Computed values

Q: What does r2SCAN+rVV10 give for the reaction N-MoF5* + N2H4 → N-MoF4(NHNH2)* + HF (co-reactant's ligand exchange; following N-H* + MoF6 → N-MoF5* + HF; the grafted Mo is bonded to one N of the surface; one surface proton has also moved) on β-Si3N4(0001) terminated with 6.0 NH2 and 6.0 NH groups per nm² (1.50 nm² supercell)?
A: The new Mo-N bond length in the product is 1.96 Å.